{"compound": "Mg4MnO5", "space_group": "I4/mmm", "system": "ε_biax = +2% in the (001) plane, all other strains zero", "method": "PBEsol", "average nearest-neighbor distance ⟨d_NN⟩ [Å]": 2.114, "smallest first-neighbour distance of manganese [Å]": 2.160, "longest Mn bond length in the first coordination shell [Å]": 2.208}
{"compound": "Zr2WVO8", "space_group": "Cmmm", "system": "ε_biax = -1.5% in the (001) plane, all other strains zero", "method": "r²SCAN", "average nearest-neighbor distance ⟨d_NN⟩ [Å]": 1.961, "smallest first-neighbour distance of vanadium [Å]": 1.992, "longest V bond length in the first coordination shell [Å]": 2.129}
{"compound": "Mg2CuZnO4", "space_group": "Amm2", "method": "PBE", "mean atomic volume [Å3/atom]": 13}
{"compound": "GeBi2S2Te2", "space_group": "I-4m2", "method": "r2SCAN+rVV10", "mean atomic volume [Å3/atom]": 29}
{"compound": "InAlS3", "space_group": "P63/mmc", "system": "-0.5% uniaxial strain along [11-20]", "method": "SevenNet-l3i5 (machine-learned potential)", "energy difference ΔE with respect to the unstrained lattice [meV per atom]": 0.090, "uniaxial stress (tension positive) [GPa]": -0.274}
{"compound": "BiSb3Se4Te2", "space_group": "Pm", "system": "(001) in-plane biaxial strain of -3%", "method": "PBE+D3", "theoretical smallest valence-to-conduction band gap at the same k-point [eV]": 0.468}
{"compound": "Sc5AlN6", "space_group": "R32", "method": "PBEsol", "transverse wave speed c_T in a polycrystalline solid [km/s]": 4.440, "elastic-constant Debye temperature T_D [K]": 635.1}
{"compound": "MgGeN2", "space_group": "P3m1", "system": "+2% biaxial strain in the (0001) plane", "method": "PBEsol", "length of lattice vector a [Å]": 3.273, "c-axis length [Å]": 5.316, "crystallographic density D_x [g/cm^3]": 4.206, "average nearest-neighbor distance ⟨d_NN⟩ [Å]": 1.890, "smallest first-neighbour distance of germanium [Å]": 1.765, "longest Ge bond length in the first coordination shell [Å]": 2.023, "observed": "unstrained MgGeN2 (Pna21): density 4.41 g/cm³ (X-ray density, X-ray powder diffraction)"}
{"compound": "Fe3Co2Ni", "space_group": "P4/mmm", "method": "PBE", "length of lattice vector a [Å]": 2.883, "c-axis length [Å]": 8.360, "crystallographic density D_x [g/cm^3]": 8.220, "average nearest-neighbor distance ⟨d_NN⟩ [Å]": 2.464, "smallest first-neighbour distance of nickel [Å]": 2.470, "longest Ni bond length in the first coordination shell [Å]": 2.883}
{"compound": "Au", "method": "BLYP", "elastic stiffness constant C44 [GPa]": 8.74, "Poisson's ratio (Voigt–Reuss–Hill average)": 0.466, "longitudinal sound speed in the polycrystalline material [km/s]": 2.593, "transverse wave speed c_T in a polycrystalline solid [km/s]": 0.653, "elastic-constant Debye temperature T_D [K]": 82.67, "observed": "C44 41.5 GPa (fcc, single crystal, 298 K, adiabatic), Poisson's ratio 0.42 (fcc, as drawn), longitudinal speed of sound 3240 m/s (293 K, hard-drawn), transverse speed of sound 1.2 km/s (approximate), Debye temperature 165 K (fcc)"}
{"compound": "InBP2", "space_group": "P3m1", "method": "PET-OMat-S (machine-learned potential)", "formation energy from the elements [eV atom⁻¹]": 0.1}
{"compound": "ordered ZnGe0.5Si0.5N2", "space_group": "P2_1", "system": "(001) in-plane biaxial strain of +0.5%", "method": "PET-MAD-S 1.6 (machine-learned potential)", "mean atomic volume [Å3/atom]": 11}
{"compound": "SnPbGe2", "space_group": "P-4m2", "system": "uniaxial strain ∥ [100]: -0.75%", "method": "LDA", "remark": "doubtful", "DOS within ~0.2 eV of E_F [states/eV per atom]": 0.064}
{"compound": "SnSSe", "space_group": "P3m1", "system": "using the GeSSe cell parameters", "method": "PET-OMat-S+D3(BJ) (machine-learned potential)", "elastic stiffness constant C44 [GPa]": 8.18, "Poisson's ratio (Voigt–Reuss–Hill average)": 0.327}
{"compound": "SnSi5", "space_group": "P3m1", "method": "GFN1-xTB (tight binding)", "remark": "without LO-TO splitting", "ω_max(Γ) [cm^-1]": 467}
{"compound": "Ta2WGe6", "space_group": "C222", "system": "uniaxial strain ∥ [100]: -4.5%", "method": "PBE", "mean atomic volume [Å3/atom]": 16}
{"compound": "TlGaS2", "space_group": "P-6m2", "method": "PET-OMat-S+D3(BJ) (machine-learned potential)", "formation energy from the elements [eV atom⁻¹]": -0.4}
{"compound": "Pt2PdNiGe4", "space_group": "Pm", "system": "uniaxial strain ∥ [001]: -1.5%", "method": "PBEsol", "longest Ge bond length in the first coordination shell [Å]": 2.895, "avg. transverse strain ε_T [%]": 0.519}
{"compound": "Pt2RuIrSi4", "space_group": "Pm", "system": "at 12 GPa", "method": "LAK", "DOS within ~0.2 eV of E_F [states/eV per atom]": 0.143, "degree of spin polarisation around E_F [%]": 16.90, "highest spin moment of any atom [μB]": 0.288}
{"compound": "TmFeSb3", "space_group": "Pbcm", "method": "PBE", "mean atomic volume [Å3/atom]": 22}
{"compound": "ZrSn3Te8", "space_group": "R-3m", "method": "PBEsol", "crystallographic density D_x [g/cm^3]": 6.559, "average nearest-neighbor distance ⟨d_NN⟩ [Å]": 2.918, "length of lattice vector a [Å]": 8.069, "c-axis length [Å]": 19.77, "average nearest-neighbor distance at the 3-coordinate Te site [Å]": 2.958}
{"compound": "CaPd5", "space_group": "P6/mmm", "system": "+1.6% biaxial strain in the (0001) plane, other dimensions held", "method": "SevenNet-0 (machine-learned potential)", "remark": "without LO-TO splitting", "ω_max(Γ) [cm^-1]": 228}
{"compound": "BaAl2HfO6", "space_group": "R32", "method": "LDA", "remark": "without LO-TO splitting", "ω_max(Γ) [cm^-1]": 770}
{"compound": "ordered Cd0.5Zn0.5S", "space_group": "P3m1", "system": "(0001) in-plane biaxial strain of -0.5%", "method": "PBEsol", "remark": "doubtful", "direction-averaged optical dielectric constant": 6.256, "polarization-averaged long-wavelength refractive index": 2.501}